Calculated properties

formula & symmetry & system & functional & remark & base-10 logarithm of the mass-action constant for pair formation at 100 °C (dilute solution, concentrations per host atom) & base-10 logarithm of the mass-action constant for pair formation at 400 °C (dilute solution, concentrations per host atom) \\
\hline
cubic Cu & Fm-3m, No. 225 & pair of substitutional Si and F atoms on the Cu sublattice, 108-site supercell & r2SCAN meta-GGA & not checked against measurements; only an order of magnitude, with no vibrational entropy & 1.5 & 0.8 \\
Al & Fm-3m & Co-O pair (Co on Al's site and interstitial O), 108-site supercell & PBEsol on rescaled r2SCAN geometries & not checked against measurements; takes r2SCAN's k-mesh correction, which is too large for this functional; too high if the lone guest has a lower state with a moment; may not be converged with the k-mesh; only an order of magnitude, with no vibrational entropy & 2.1 & 1.8 \\